DFT results

one Ne atom on free-standing monolayer h-BN with a four-atom hole (one N and its three neighbours) whose 6 rim atoms are replaced by O was studied in rev-vdW-DF2 on r2SCAN+rVV10 geometries (remark: r2SCAN+rVV10 missed its lab check on the few such cases measured), where its ΔE_ads in the physisorption well (negative when bound) equals -0.041 eV. Hf_Ga in CuAu-ordered GaAlAs2 (alloy with ordered site occupancies) was studied in DFT-r2SCAN, where its d_min(Hf–As), q = 0 equals 2.57 Å and its displacement of Hf from the lattice site in charge state 0 equals 0.03 Å. An In atom (bonded to 6 O; 3.86 Å from the defect) at interstitial H (charge -1; as H on metal; nearest metals In at 1.9 Å, In at 1.9 Å, In at 2.8 Å, In at 3.0 Å and In at 3.3 Å) in amorphous In-Ga-O with In:Ga = 2:1 was studied in DFT-r2SCAN (remark: not checked against measurements; a learned potential made the glass; usually not the lowest form at this charge; includes a lasting rearrangement of the glass; without the cell's charged background, about 0.2 eV higher per unit of positive charge; with the core hole its sign may differ), where its initial-state In 1s core-level binding energy shift relative to the In average in the defect-free film equals -0.21 eV and its initial-state In 1s core-level binding energy shift relative to the same atom in the defect-free structure equals -0.01 eV. Within LAK + Boltzmann transport with a constant mean free path, TiBe in Pm-3m, No. 221 (r2SCAN-relaxed structure) (remark: the same calculation in r2SCAN missed its lab check) is found to have an ordinary Hall coefficient R_0 in the weak-field limit at 295 K (negative for electron-like carriers) of 13.1 ×10⁻¹⁰ m³/C. the reaction Si3H8* → SiH3SiHSiH3* + H* on Si-terminated TiSi(210) (axes b < c < a) was studied in RPBE//rev-vdW-DF2 (remark: an adsorbate has partly split; it probably has a faster way to split), where its activation energy from the adsorbed reactant equals 0.63 eV. the Si-N bond-breaking reaction in wet etching of silicon nitride (modeled as a SiF3-NHSiH3 cluster) by aqueous HF2⁻ with NH4⁺ (3 additional explicit water molecules, 1 M preassociated etchant, associative pathway) was studied in r2SCAN-D4/SMD//B3LYP-D4 (remark: this method missed its lab check), where its free energy of the pre-reaction complex with respect to the isolated reactants at 25 °C equals 23.1 kJ mol⁻¹, its ΔG of the first intermediate (adduct) vs. separated reactants at 25 °C equals -21.1 kJ mol⁻¹, its Gibbs energy ΔG at 25 °C of transition state 2 (2 hydrogen transfers) referenced to infinitely separated reactants equals -3.8 kJ mol⁻¹, its ΔG(separated reactants → adduct Int2) at 25 °C equals -12.1 kJ mol⁻¹, its ΔG(TS3, Si–F formation) vs. separated reactants at 25 °C equals -4.9 kJ mol⁻¹ and its Gibbs energy ΔG at 25 °C of the third intermediate (an adduct) referenced to infinitely separated reactants equals -84.6 kJ mol⁻¹. gaseous MoBr5 (name: molybdenum pentabromide) was studied in ωB97M-V//ωB97X-D3(BJ) (remark: not checked against measurements; unsure, as CCSD(T) disagrees; a ground state's spin is unsure), where its adiabatic ionisation energy equals 9.10 eV. Within RPBE//rev-vdW-DF2, the surface dissociation step N2(ad) → 2 N(ad) on molybdenum(110) with a pre-existing oxygen coverage of 10.7 atoms per nm² (surface cell area 1.12 nm²) (remark: the layer has a lower arrangement that the search missed; the barrier may be far too high, as the path may not begin at the reactant's lowest pose; the layer rearranges into a higher form than its reference, and a lower one may exist) is found to have an activation energy from the adsorbed reactant of 1.85 eV, a transition-state energy relative to the gas-phase reactant of 1.60 eV and an E_TS(covered) − E_TS(clean), both relative to the gas phase of 1.79 eV.